N on O's site with added H near the interface of amorphous SiO2 on amorphous InGaZnO4 (model 2), 6.4 Å into the amorphous InGaZnO4 from interface 1
functional: HSE06 hybrid DFT
remark: one site in one model; the glass itself may hold the carrier; includes a wider rearrangement of the stack; an unsure charge correction; its depth differs with its charge; this method missed its lab check
E(+6/+5) − E$_V$, with E$_V$ of amorphous InGaZnO$_4$: 0.84 eV

ferroelectric orthorhombic HfO$_2$, F substitutional on O adjacent to a Sc substitutional on Hf, in its lowest form at each charge
functional: r2SCAN meta-GGA
remark: not checked against measurements
transition level ε(2−/0) measured from the VBM: 4.83 eV
rate of change with pressure of E$_T$ − E$_V$ for the (0/-2) level: 15 meV/GPa
shift per unit pressure of the (0/-2) trap depth measured from the conduction band edge, E$_C$ − E$_T$: -4 meV/GPa

layered hexagonal (held flat) AlN with Ca on 16.7% of the cation sites and Ti on 16.7% of the cation sites, clamped to the wurtzite phase's (0001) plane at 0% biaxial strain, one quasi-random Al32Ca8Ti8N48 cell
functional: GGA-PBEsol
remark: not checked against measurements
energy above the wurtzite film: 289.3 meV per formula unit

Al(CH3)2 adsorbed on Al/Ni-terminated NiAl(110) precovered with 2.4 dmap per nm², 1.64 nm² cell, dmap: 1-dimethylamino-2-propoxide
functional: RPBE//rev-vdW-DF2
remark: the same calculation in rev-vdW-DF2 missed its lab check on clean surfaces; the layer rearranges into a higher form than its reference, and a lower one may exist; the layer has a lower arrangement that the search missed; the clean surface's cell may differ in width
change in adsorption energy relative to the clean surface (positive = weaker binding): -0.05 eV

gaseous SnF2, name: tin difluoride
functional: binary-encounter-Bethe (BEB) theory on G0W0 levels//ωB97X-D3(BJ)
remark: not checked against measurements
total electron-impact ionization cross section at 12 eV: 0.0549 Å²
total electron-impact ionization cross section at 15 eV: 0.438 Å²
total electron-impact ionization cross section at 20 eV: 1.68 Å²
total electron-impact ionization cross section at 30 eV: 3.53 Å²
total electron-impact ionization cross section at 50 eV: 5.23 Å²
total electron-impact ionization cross section at 70 eV: 5.81 Å²

amorphous Ga-Zn oxide (Ga:Zn = 1:5), O atom (bonded to 4 Zn; 3.95 Å from the defect) at an O vacancy holding one H (charge -1; as H on metal; the missing O was bonded to 1 Ga and 3 Zn; nearest metals Ga at 1.6 Å, Zn at 1.7 Å, Zn at 2.1 Å, Zn at 2.2 Å and Zn at 3.0 Å)
functional: HSE06 on r²SCAN geometries
remark: such values missed their lab check; a learned potential made the glass; it may ionize in a larger cell; metals trap two of the electrons, and in HSE06 such forms are almost never as stable as charge +1
electric quadrupole coupling constant C_Q of the O-17 nucleus: 2.52 MHz

Ta$_5$N$_6$ (P6$_3$/mcm, no. 193), interstitial Fe (Fe$_{i}$) diffusion
functional: PBEsol on r²SCAN geometries
remark: not checked against measurements; a lower path may be missing; may be a little too low, as the path may rely on the cell's periodic images
migration energy in the (001) plane: 3.59 eV
upper bound on the 3D migration barrier: 6.26 eV
solution energy at the highest saddle point, relative to bulk Fe: 6.15 eV

a-In–Ga–Zn–O with cation ratio In:Ga:Zn = 1:2:1, Ga atom (bonded to 4 O; 3.72 Å from the defect) at an O vacancy holding one H (charge +1; as H on metal; the missing O was bonded to 1 In, 1 Ga and 1 Zn; nearest metals Ga at 1.8 Å, Zn at 2.3 Å, In at 2.6 Å, Ga at 3.2 Å and Zn at 3.3 Å)
functional: r2SCAN meta-GGA
remark: such values missed their lab check; a learned potential made the glass; the sign means little, as η is near 1
⁷¹Ga C_Q: 25.9 MHz
quadrupolar asymmetry parameter η$_Q$: 0.97

gallium zinc oxide (amorphous, 5 Ga per 1 Zn), Ga atom (with a share of the trapped electrons; neighbours O at 1.84, 1.92 and 1.98 Å; nearest metal Ga at 2.40 Å; 1.66 Å from the defect) at an O vacancy holding one H (charge -1; as H on metal; the missing O was bonded to 3 Ga; nearest metals Ga at 1.6 Å, Ga at 1.7 Å, Ga at 2.1 Å, Ga at 3.2 Å and Ga at 3.6 Å)
functional: LAK ΔSCF on r²SCAN geometries
remark: not checked against measurements; a learned potential made the glass; metals trap two of the electrons; without the cell's charged background, about 0.2 eV higher per unit of positive charge
Ga 2p chemical shift in binding energy, referenced to the average of all Ga sites in the defect-free film: -0.25 eV

Ta2N (P-3m1), free-standing 1.87 nm thick (01-11) film, 24 atomic layers, both faces Ta-terminated and cut 0.18 Å above the next N layer
functional: PBEsol on rescaled r²SCAN geometries
remark: not checked against measurements
per-atom excess energy E$_{exc}$ vs. bulk (0 K): 0.188 eV/atom
energy relative to bulk, normalised to the nominal surface area (T = 0 K): 2.13 J/m2

CuAl$_2$ (I4/mcm, no. 140), S randomly substituted for Al, 6.2 per 100 lattice sites, or 9% of the Al sites
functional: GGA-PBEsol
remark: many defects may have changed form on relaxing
smallest nearest-neighbour separation between sulfur atoms: 3.22 Å
minimum S–Cu nearest-neighbor distance: 2.30 Å
minimum S–Al nearest-neighbor distance: 2.32 Å
smallest nearest-neighbour separation between copper atoms: 2.38 Å
minimum Cu–Al nearest-neighbor distance: 2.41 Å
smallest nearest-neighbour separation between aluminum atoms: 2.61 Å

TS2 structure on the W–O cleavage pathway of WO$_2$(OH)-OWO$_2$OH (a molecular model of WO$_3$) reacting with HF in water, 4 further explicit waters, etchant at 1 mol/L, a path on which the metal first binds the new group; at this point: W-O breaks
functional: B3LYP-D4/C-PCM
W–O distance to the leaving group: 3.251 Å
unsigned wavenumber of the imaginary mode: 55 1/cm